CsRbAu (Cmcm) (wavelength: 555, thickness: 200) was studied in GGA-PBEsol, where its least plasma energy over polarisations equals 1.91 eV, its ratio of the second-greatest to the greatest of the three principal plasma energies equals 0.77, its width of the clear window above the lowest plasmon equals 0.00 eV, its reflectance at 555 nm equals 22 %, its plasmonic quality −ε1/ε2 at 555 nm equals 0.00 and its lightness L* equals 54.
Within GGA-PBE, CsCu3S3 (P-62m) (wavelength: 633, thickness: 10) is found to have a least plasma energy over polarisations of 0.11 eV, a width of the clear window above the lowest plasmon of 1.49 eV, a reflectance at 633 nm of 33 %, a plasmonic quality −ε1/ε2 at 633 nm of 0.00, a lightness L* of 52 and a redness a* of 11.
Within r²SCAN, NbTiBa₂O₆ (Fm3̄m, #225) is found to have a least plasma energy over polarisations of 3.43 eV, a share of sunlight that a flat surface absorbs of 63 % and a transmittance of daylight through a film 200 nm thick of 71 %.
Sn₃GaAu₄Sb (R3m, #160) (wavelength: 633, thickness: 10) was studied in GGA-PBEsol, where its least plasma energy over polarisations equals 5.19 eV, its ratio of the second-greatest to the greatest of the three principal plasma energies equals 1, its reflectance at 633 nm equals 80 %, its plasmonic quality −ε1/ε2 at 633 nm equals 1.20, its lightness L* equals 91 and its redness a* equals 0.00.
Zr₂MgS₄ (P2/m, #10) (wavelength: 633, thickness: 10) was studied in GGA-PBEsol, where its least plasma energy over polarisations equals 2.04 eV, its width of the clear window above the lowest plasmon equals 0.00 eV, its reflectance at 633 nm equals 21 %, its plasmonic quality −ε1/ε2 at 633 nm equals 0.00, its lightness L* equals 64 and its redness a* equals -20.
L10 NiZn (P4/mmm) (wavelength: 633, thickness: 10) was studied in r²SCAN, where its least plasma energy over polarisations equals 5.31 eV, its reflectance at 633 nm equals 61 %, its plasmonic quality −ε1/ε2 at 633 nm equals 0.59, its lightness L* equals 78, its redness a* equals 1 and its yellowness b* equals 17.
HfKSe₂ (R3̄m, #166) (wavelength: 633, thickness: 10) was studied in r²SCAN, where its least plasma energy over polarisations equals 1.10 eV, its width of the clear window above the lowest plasmon equals 0.31 eV, its reflectance at 633 nm equals 12 %, its plasmonic quality −ε1/ε2 at 633 nm equals 0.00, its lightness L* equals 48 and its redness a* equals 2.
Within r2SCAN+rVV10, CuCsICl₂ (I4/mcm, #140) is found to have a least plasma energy over polarisations of 0.26 eV, a share of sunlight that a flat surface absorbs of 73 %, a plasmonic quality −ε1/ε2 at 633 nm of 0.00 and a reflectance at 633 nm of 34 %.
Within GGA-PBEsol, CaCd3 (Pm-3m) (wavelength: 532, thickness: 10) is found to have a least plasma energy over polarisations of 7.47 eV, a reflectance at 532 nm of 87 %, a plasmonic quality −ε1/ε2 at 532 nm of 3.62, a lightness L* of 95, a redness a* of -1 and a yellowness b* of 6.
Within GGA-PBEsol, Ga₄Au₅Sb₃ (R3̄m, #166) (wavelength: 633, thickness: 10) is found to have a least plasma energy over polarisations of 4.59 eV, a ratio of the second-greatest to the greatest of the three principal plasma energies of 1, a reflectance at 633 nm of 79 %, a plasmonic quality −ε1/ε2 at 633 nm of 1.22, a lightness L* of 91 and a redness a* of 0.00.
Within r2SCAN+rVV10, WOBr2 (C2/m) is found to have a least plasma energy over polarisations of 0.53 eV, a share of sunlight that a flat surface absorbs of 61 %, a plasmonic quality −ε1/ε2 at 633 nm of 0.00 and a reflectance at 633 nm of 37 %.
Within GGA-PBEsol, IrMgLi (P6₃/mmc, #194) (wavelength: 633, thickness: 10) is found to have a least plasma energy over polarisations of 4.65 eV, a ratio of the second-greatest to the greatest of the three principal plasma energies of 0.70, a reflectance at 633 nm of 64 %, a plasmonic quality −ε1/ε2 at 633 nm of 0.21, a lightness L* of 85 and a redness a* of -6.
Y₃Se₂I₂ (R3̄m, #166) was studied in r2SCAN+rVV10, where its least plasma energy over polarisations equals 0.94 eV, its share of sunlight that a flat surface absorbs equals 43 %, its plasmonic quality −ε1/ε2 at 633 nm equals 1.69, its reflectance at 633 nm equals 71 %, its transmittance of daylight through a film 10 nm thick equals 80 % and its contrast of the reflectance between polarisations at 633 nm equals 8 points.
Within r²SCAN, Nb₂SrKO₆ (P4/mmm, #123) is found to have a least plasma energy over polarisations of 3.70 eV and a share of sunlight that a flat surface absorbs of 54 %.
PtZrP (Pnma, #62) (wavelength: 633, thickness: 10) was studied in GGA-PBEsol, where its least plasma energy over polarisations equals 2.59 eV, its reflectance at 633 nm equals 50 %, its plasmonic quality −ε1/ε2 at 633 nm equals 0.00, its lightness L* equals 76, its redness a* equals -1 and its yellowness b* equals 1.